Calculations on a neutral scandium vacancy (VSc) (13-fold site) in Sc<sub>4</sub>CSe<sub>3</sub> in Cmmm, no. 65 (32-atom supercell, elemental reference states) with SevenNet-l3i5 (machine-learned potential) yield a formation energy of 2.78 eV.
With r2SCAN, we obtain for a neutral iron-on-niobium antisite (FeNb) (site 2 of 5) in Nb<sub>14</sub>WFe in P4/mmm, no. 123 (32-atom supercell, elemental reference states) a formation energy of 0.45 eV.
Calculations on a neutral sulfur-on-tin antisite (SSn) in Sn<sub>2</sub>HgS<sub>3</sub> in I4/mmm, no. 139 (30-atom supercell, elemental reference states) with MACE-MPA-0 (machine-learned potential) yield a formation energy of 1.33 eV.
Calculations on a neutral native cesium interstitial (Cs<sub>i</sub>) in Cs<sub>3</sub>CdCl<sub>5</sub> in I4/mcm, no. 140 (36-atom supercell, elemental reference states) with PBEsol yield a formation energy of 0.40 eV.